Q: What does r2SCAN+D3(BJ) give for the tetragonal BeGeSb2(110) surface (I-42d) (8.2-Å-thick slab)?
A: The ionization potential is 4.77 eV.

Q: What does r2SCAN give for the tetragonal CdHgTe2(110) surface (I-42d) (13.8-Å-thick slab)?
A: The ionization potential is 5.28 eV.

Task: estimate the PBEsol result for the tetragonal BaSrZr2O6(100) surface (I-42m) (8.7-Å-thick slab).
Answer: ionization potential 5.81 eV

Q: What does HSE06 give for the rhombohedral B2PSb(11-20) surface (R3m) (6.9-Å-thick slab)?
A: The ionization potential is 5.52 eV.

Task: estimate the LDA result for the (100) surface of La2OSe2 (Cmc21) (8.3 Å film).
Answer: ionization potential 4.67 eV

Q: What does WC give for the orthorhombic TlF(010) surface (Pmmn) (8.9-Å-thick slab)?
A: The ionization potential is 5.62 eV.

Task: estimate the HISS result for a nanosheet of monoclinic WSSe (Pm) (N = 4 layers) (remark: doubtful).
Answer: ionization potential 5.57 eV

Task: estimate the r2SCAN+SOC result for the (100) surface of Ba2ThS6 (P42/nmc) (10.9 Å film).
Answer: ionization potential 4.50 eV